Calculated properties

Within CCSD(T)//ωB97X-D3(BJ), the gas-phase dissociative ionization e⁻ + Sn(vinyl)2 → Sn(vinyl) + C2H3⁺ + 2 e⁻ (remark: not checked against measurements) is found to have a thermochemical threshold at 0 K of 11.44 eV.
the dissociative (e,2e) reaction of gas-phase HfF yielding Hf⁺ and atomic F was studied in PBE0-D3(BJ)//ωB97X-D3(BJ) (remark: not checked against measurements; includes a large, rough spin-orbit shift; an atom's spin-orbit lowering may be too small), where its thermochemical threshold at 0 K equals 13.32 eV.
Within ωB97M-V//ωB97X-D3(BJ), the GeF⁺ + NH2 + 2e⁻ channel in electron ionization of gas-phase GeF(NH2) (remark: not checked against measurements) is found to have a thermochemical threshold at 0 K of 11.29 eV.
Within B2GP-PLYP-D3(BJ)//ωB97X-D3(BJ), the gas-phase ion-pair formation e⁻ + W(vinyl)F5 → WF5⁻ + C2H3⁺ + e⁻ (remark: not checked against measurements) is found to have a thermochemical threshold at 0 K of 8.80 eV.
Within PBE0-D3(BJ)//ωB97X-D3(BJ), dissociative ionization of gaseous WO2I2 into WO2I + I⁺ + 2 e⁻ by electron impact (remark: not checked against measurements; includes a large, rough spin-orbit shift) is found to have a thermochemical threshold at 0 K of 13.65 eV.
Within B2GP-PLYP-D3(BJ)//ωB97X-D3(BJ), the gas-phase dissociative ionization e⁻ + Ru(PhEt)(chd) → Ru(PhEt) + chd⁺ + 2 e⁻ (PhEt: ethylbenzene, chd: 1,3-cyclohexadiene) (remark: not checked against measurements; the double hybrid and the other functionals disagree) is found to have a thermochemical threshold at 0 K of 12.11 eV.
the gas-phase ion-pair formation e⁻ + CuF(dmap) → CuF⁻ + dmap⁺ (rearranged) + e⁻ (dmap: 1-dimethylamino-2-propoxo) was studied in PBE0-D3(BJ)//ωB97X-D3(BJ) (remark: not checked against measurements), where its thermochemical threshold at 0 K equals 7.04 eV.
Within CCSD(T)//ωB97X-D3(BJ), the reaction NH2I(g) + e⁻ → NH2⁺(g) + I(g) + 2e⁻ (remark: not checked against measurements) is found to have a thermochemical threshold at 0 K of 12.92 eV.
the production of GeH3⁻ plus GeH2 by dissociative attachment of a free electron to vapor-phase GeH2(GeH3) was studied in B2GP-PLYP-D3(BJ)//ωB97X-D3(BJ) (remark: not checked against measurements), where its thermochemical threshold at 0 K equals 0.48 eV.
electron-impact ion-pair formation from gas-phase GeCl(NH2) giving Ge(NH2)⁺ and Cl⁻ was studied in CCSD(T)//ωB97X-D3(BJ) (remark: not checked against measurements), where its thermochemical threshold at 0 K equals 7.46 eV.
the gas-phase ion-pair formation e⁻ + α-terpinene → C9H13⁺ (SMILES C[CH]C1=CC=C(C)CC1) + CH3⁻ + e⁻ (parent molecule: 1-isopropyl-4-methyl-1,3-cyclohexadiene) was studied in ωB97M-V//ωB97X-D3(BJ) (remark: not checked against measurements), where its thermochemical threshold at 0 K equals 9.04 eV.
the gas-phase dissociative ionization e⁻ + GeCl(OMe) → Ge(OMe) + Cl⁺ + 2 e⁻ was studied in ωB97M-V//ωB97X-D3(BJ) (remark: not checked against measurements), where its thermochemical threshold at 0 K equals 17.30 eV.
Within B2GP-PLYP-D3(BJ)//ωB97X-D3(BJ), the gas-phase dissociative ionization e⁻ + Ru(EtCp)(dmpd) → Ru(EtCp)⁺ + dmpd + 2 e⁻ (dmpd: 2,4-dimethylpentadienyl) (remark: not checked against measurements; spin-contaminated) is found to have a thermochemical threshold at 0 K of 11.11 eV.
Within B2GP-PLYP-D3(BJ)//ωB97X-D3(BJ), the gas-phase dissociative electron attachment e⁻ + CuCl(PMe3) → Cu(PMe3) + Cl⁻ (remark: not checked against measurements) is found to have a thermochemical threshold at 0 K of 1.69 eV.
dissociative ionization of gaseous HCOCl into ClCO + H⁺ + 2 e⁻ by electron impact was studied in CCSD(T)//ωB97X-D3(BJ) (remark: not checked against measurements), where its thermochemical threshold at 0 K equals 17.46 eV.
the gas-phase dissociative ionization e⁻ + GaMe2(CH2tBu) → GaMe(CH2tBu)⁺ + CH3 + 2 e⁻ was studied in B2GP-PLYP-D3(BJ)//ωB97X-D3(BJ) (remark: not checked against measurements), where its thermochemical threshold at 0 K equals 8.72 eV.
Within PBE0-D3(BJ)//ωB97X-D3(BJ), the gas-phase dissociative ionization e⁻ + GeCl2(C2H4) → GeCl(C2H4)⁺ + Cl + 2 e⁻ (remark: not checked against measurements) is found to have a thermochemical threshold at 0 K of 10.71 eV.
Within B2GP-PLYP-D3(BJ)//ωB97X-D3(BJ), the gas-phase dissociative ionization e⁻ + SnH(NMe2)2 → SnH(NMe2)⁺ + NMe2 + 2 e⁻ (remark: not checked against measurements) is found to have a thermochemical threshold at 0 K of 8.74 eV.
the gas-phase ion-pair formation e⁻ + styrene → Ph⁻ + C2H3⁺ + e⁻ was studied in B2GP-PLYP-D3(BJ)//ωB97X-D3(BJ) (remark: not checked against measurements), where its thermochemical threshold at 0 K equals 12.47 eV.
electron-impact dissociative attachment of SbOF gas forming SbO and F⁻ was studied in B2GP-PLYP-D3(BJ)//ωB97X-D3(BJ) (remark: not checked against measurements), where its thermochemical threshold at 0 K equals 1.26 eV.
electron-impact ion-pair formation from gas-phase OCH3 giving CH3⁺ and O⁻ (parent molecule: methoxy radical) was studied in ωB97M-V//ωB97X-D3(BJ) (remark: not checked against measurements), where its thermochemical threshold at 0 K equals 12.20 eV.
Within ωB97M-V//ωB97X-D3(BJ), the gas-phase ion-pair formation e⁻ + Ni(NMe2)2 → Ni(NMe2)⁺ + NMe2⁻ + e⁻ (remark: not checked against measurements; a ground state's spin is unsure) is found to have a thermochemical threshold at 0 K of 9.03 eV.
the reaction SiF3(g) + e⁻ → SiF2⁺(g) + F(g) + 2e⁻ was studied in ωB97M-V//ωB97X-D3(BJ) (remark: not checked against measurements), where its thermochemical threshold at 0 K equals 15.06 eV.
the reaction IrI(CO)2(g) + e⁻ → Ir(CO)2⁺(g) + I(g) + 2e⁻ was studied in B2GP-PLYP-D3(BJ)//ωB97X-D3(BJ) (remark: not checked against measurements; a ground state's spin is unsure), where its thermochemical threshold at 0 K equals 11.47 eV.